{"compound": "gallium zinc oxide (amorphous, 1 Ga per 2 Zn)", "system": "Ga atom (bonded to 4 O; 3.91 Å from the defect) at interstitial H (charge -1; as a hydroxyl; nearest metals Ga at 2.4 Å, Ga at 2.5 Å, Zn at 2.8 Å, Ga at 2.8 Å and Zn at 3.3 Å)", "method": "LAK on r²SCAN geometries", "remark": "such values missed their lab check; a learned potential made the glass; it may ionize in a larger cell; metals trap two of the electrons, and in HSE06 such forms are almost never as stable as charge +1; includes a lasting rearrangement of the glass", "⁷¹Ga quadrupolar coupling constant C_Q [MHz]": 11.1}
{"compound": "amorphous phase of In-Ga-Zn-O with 2:3:1 cation stoichiometry", "system": "Ga atom (bonded to 4 O; to 5 O without the defect; 3.99 Å from the defect) at an O vacancy (charge +2; the missing O was bonded to 1 In and 2 Ga; nearest metals Ga at 1.9 Å, Ga at 2.3 Å, In at 2.5 Å, In at 3.0 Å and Ga at 3.2 Å)", "method": "LAK on r²SCAN geometries", "remark": "such values missed their lab check; a learned potential made the glass", "⁷¹Ga quadrupolar coupling constant C_Q [MHz]": -21.3}
{"compound": "indium gallium oxide (amorphous, 1 In per 2 Ga)", "system": "Ga atom (bonded to 4 O; 3.61 Å from the defect) at an O vacancy holding one H (charge -1; as H on metal; the missing O was bonded to 3 Ga; nearest metals Ga at 1.9 Å, Ga at 2.1 Å, Ga at 2.4 Å, Ga at 2.7 Å and Ga at 3.4 Å)", "method": "r2SCAN", "remark": "such values missed their lab check; a learned potential made the glass; it may ionize in a larger cell; metals trap two of the electrons, and in HSE06 such forms are almost never as stable as charge +1; the sign means little, as η is near 1", "⁷¹Ga quadrupolar coupling constant C_Q [MHz]": -28.4, "EFG asymmetry parameter η": 0.95}
{"compound": "gallium zinc oxide (amorphous, 5 Ga per 1 Zn)", "system": "Ga atom (bonded to 6 O; 3.53 Å from the defect) at an O vacancy (charge 0; the missing O was bonded to 3 Ga and 1 Zn; nearest metals Ga at 1.6 Å, Ga at 1.8 Å, Ga at 2.1 Å, Zn at 2.7 Å and Ga at 3.5 Å)", "method": "LAK on r²SCAN geometries", "remark": "such values missed their lab check; a learned potential made the glass", "⁷¹Ga quadrupolar coupling constant C_Q [MHz]": 13.9}
{"compound": "amorphous phase of In-Ga-Zn-O with 4:1:1 cation stoichiometry", "system": "Ga atom (bonded to 4 O at 1.85 to 1.93 Å), defect-free quenched configuration #6", "method": "r²SCAN with semicore states", "remark": "such values missed their lab check; a learned potential made the glass; the sign means little, as η is near 1", "⁷¹Ga quadrupolar coupling constant C_Q [MHz]": 17.3}
{"compound": "indium gallium oxide (amorphous, 1 In per 5 Ga)", "system": "Ga atom (bonded to 5 O; 3.66 Å from the defect) at an O vacancy holding one H (charge -1; as H on metal; the missing O was bonded to 1 In and 2 Ga; nearest metals Ga at 1.6 Å, Ga at 2.0 Å, In at 2.2 Å, Ga at 3.3 Å and Ga at 3.3 Å)", "method": "LAK on r²SCAN geometries", "remark": "such values missed their lab check; a learned potential made the glass; metals trap two of the electrons, and in HSE06 such forms are almost never as stable as charge +1", "⁷¹Ga quadrupolar coupling constant C_Q [MHz]": -12.4}
{"compound": "amorphous phase of In-Ga-Zn-O with 1:4:1 cation stoichiometry", "system": "Ga atom (bonded to 4 O; 2.39 Å from the defect) at interstitial H (charge +1; as a hydroxyl; nearest metals Ga at 2.3 Å, Ga at 2.4 Å, Zn at 2.5 Å, Zn at 2.6 Å and Ga at 3.1 Å)", "method": "HSE06 on r²SCAN geometries", "remark": "such values missed their lab check; a learned potential made the glass", "⁷¹Ga quadrupolar coupling constant C_Q [MHz]": -7.8}
{"compound": "amorphous Ga2O3 (a-Ga2O3)", "system": "Ga atom (bonded to 4 O; 3.93 Å from the defect) at interstitial H (charge -1; as a hydroxyl; nearest metals Ga at 2.5 Å, Ga at 2.6 Å, Ga at 2.9 Å, Ga at 3.2 Å and Ga at 3.2 Å)", "method": "HSE06 on r²SCAN geometries", "remark": "such values missed their lab check; a learned potential made the glass; it may ionize in a larger cell; metals trap two of the electrons", "⁷¹Ga quadrupolar coupling constant C_Q [MHz]": -18.7}